When Y/P co-substituted anatase TiO2 with 1 Y and 1 P on the Ti sublattice per 16 f.u. (lowest-energy ordering among those searched, stress-free, space group Pm, ideal anatase axes with a ≤ b, single domain at 0 K, strain fixed) is calculated with r²SCAN+rVV10 with PBEsol's Born charges and ε∞ (remark: this method missed its lab check; the cell is polar, so this may be a frozen ferroelectric's response), the lowest principal static dielectric constant is 23.0, the middle eigenvalue of the static dielectric tensor is 52.2 and the largest principal component of the total (electronic + ionic) static dielectric tensor is 90.3.
We ran LDA on BaTiO3 (perovskite, 8 f.u.) with 1 Bi-for-Ba and 1 Na-for-Ba substitutions (most stable ordering found, relaxed to zero stress, space group P4mm, pc axes ordered a ≤ b ≤ c, single domain at 0 K, clamped lattice) (remark: the same calculation in r2SCAN+rVV10 missed its lab check; a very soft mode makes the permittivity uncertain along one axis; functionals give different space groups; the cell is polar, so this may be a frozen ferroelectric's response) and found that its lowest principal static dielectric constant is 26.2, its middle eigenvalue of the static dielectric tensor is 469 and its largest principal component of the total (electronic + ionic) static dielectric tensor is 469.
When Pb-substituted perovskite SrTiO3 (2 Pb on Sr sites per 8 formula units) (one SQS, stress-free, space group Pm, pseudocubic axes a ≤ b ≤ c, single domain at 0 K and fixed strain) is calculated with LDA (remark: the same calculation in r2SCAN+rVV10 missed its lab check; a very soft mode makes the permittivity uncertain along one axis; the cell is polar, so this may be a frozen ferroelectric's response; omits the quantum motion that keeps real SrTiO3 non-polar), the lowest principal static dielectric constant is 129, the middle eigenvalue of the static dielectric tensor is 258 and the largest principal component of the total (electronic + ionic) static dielectric tensor is 840.
When Ruddlesden-Popper Sr5Ti4O13 with 2 Sn for Ti in 2 formula units (lowest arrangement found, stress-free, space group Cc, the ideal Ruddlesden-Popper cell's axes a ≤ b, single domain at 0 K and fixed strain) is calculated with LDA (remark: the same calculation in r2SCAN+rVV10 missed its lab check; functionals disagree over twofold along one direction; functionals disagree on whether it's polar; the cell is polar, so this may be a frozen ferroelectric's response), the lowest principal static dielectric constant is 26.1, the middle eigenvalue of the static dielectric tensor is 148 and the largest principal component of the total (electronic + ionic) static dielectric tensor is 150.
We ran LDA on Sc_Mg + V_Mg co-doped rocksalt MgO (4 and 2 per 16 f.u.) (most stable ordering found, relaxed to zero stress, space group C2/m, pc axes ordered a ≤ b ≤ c, single domain at 0 K, clamped lattice) (remark: the same calculation in r2SCAN+rVV10 missed its lab check; r2SCAN+rVV10 misses the rise in permittivity seen in real (Be,Mg)O films) and found that its lowest principal static dielectric constant is 11.6, its middle eigenvalue of the static dielectric tensor is 12.3 and its largest principal component of the total (electronic + ionic) static dielectric tensor is 15.1.
When perovskite SrHfO3 with 2 Er substituting for Hf and 1 O vacancy per 8 formula units (0 K clamped monodomain response, lowest-energy atomic arrangement found, zero-stress geometry in Pm, axes apc ≤ bpc ≤ cpc) is calculated with PBEsol (remark: the same calculation in r2SCAN+rVV10 missed its lab check), the lowest principal static dielectric constant is 24.4, the middle eigenvalue of the static dielectric tensor is 27.2 and the largest principal component of the total (electronic + ionic) static dielectric tensor is 33.3.
When perovskite SrZrO3 with 2 Na for Sr and 1 O vacancy in 8 formula units (lowest arrangement found, stress-free, space group Pm, pseudocubic axes a ≤ b ≤ c, single domain at 0 K and fixed strain) is calculated with LDA (remark: the same calculation in r2SCAN+rVV10 missed its lab check; the cell is polar, so this may be a frozen ferroelectric's response), the lowest principal static dielectric constant is 26.5, the middle eigenvalue of the static dielectric tensor is 32.8 and the largest principal component of the total (electronic + ionic) static dielectric tensor is 34.6.
When perovskite SrHfO3 with 1 Zn for Hf and 2 Ta for Hf in 8 formula units (lowest arrangement found, stress-free, space group P-1, pseudocubic axes a ≤ b ≤ c, single domain at 0 K and fixed strain) is calculated with LDA (remark: the same calculation in r2SCAN+rVV10 missed its lab check), the lowest principal static dielectric constant is 28.7, the middle eigenvalue of the static dielectric tensor is 30.9 and the largest principal component of the total (electronic + ionic) static dielectric tensor is 37.4.
When rutile TiO2 with 1 Ti replaced by In and 1 O by Cl in a supercell of 16 formula units (most stable configuration found, fully relaxed cell, monoclinic Cm, parent rutile axes with a ≤ b, monodomain, constant strain, T = 0 K) is calculated with r²SCAN+rVV10 with PBEsol's Born charges and ε∞ (remark: this method missed its lab check; the rutile cell can't hold a distortion that may lower it; a very soft mode makes the permittivity uncertain along one axis; the cell is polar, so this may be a frozen ferroelectric's response; undoped rutile TiO2 comes out much too soft), the lowest principal static dielectric constant is 40.0, the middle eigenvalue of the static dielectric tensor is 132 and the largest principal component of the total (electronic + ionic) static dielectric tensor is 389.
When (Ta, Li) co-doped rutile TiO2 with 3 Ta and 1 Li on Ti sites in 16 formula units (most stable configuration found, fully relaxed cell, monoclinic Cm, parent rutile axes with a ≤ b, monodomain, constant strain, T = 0 K) is calculated with PBEsol (remark: the same calculation in r2SCAN+rVV10 missed its lab check; the rutile cell can't hold a distortion that may lower it; functionals disagree on how polar it is; the cell is polar, so this may be a frozen ferroelectric's response; undoped rutile TiO2 comes out much too soft), the lowest principal static dielectric constant is 148, the middle eigenvalue of the static dielectric tensor is 206 and the largest principal component of the total (electronic + ionic) static dielectric tensor is 310.
When perovskite BaTiO3 with 2 In substituting for Ti and 1 O vacancy per 8 formula units (minimum-energy configuration among those sampled, fully optimized, P1 symmetry, a ≤ b ≤ c in pseudocubic notation, monodomain, clamped-cell response at 0 K) is calculated with r²SCAN+rVV10 with PBEsol's Born charges and ε∞ (remark: this method missed its lab check), the lowest principal static dielectric constant is 24.6, the middle eigenvalue of the static dielectric tensor is 30.0 and the largest principal component of the total (electronic + ionic) static dielectric tensor is 30.9.
We ran LDA on rutile TiO2 with 1 Bi for Ti and 1 F for O in 16 formula units (lowest arrangement found, stress-free, space group Fmm2, the ideal rutile cell's axes a ≤ b, single domain at 0 K and fixed strain) (remark: the same calculation in r2SCAN+rVV10 missed its lab check; the rutile cell can't hold a distortion that may lower it; a very soft mode makes the permittivity uncertain along one axis; functionals disagree on whether it's polar; the cell is polar, so this may be a frozen ferroelectric's response; undoped rutile TiO2 comes out much too soft) and found that its lowest principal static dielectric constant is 47.9, its middle eigenvalue of the static dielectric tensor is 253 and its largest principal component of the total (electronic + ionic) static dielectric tensor is 670.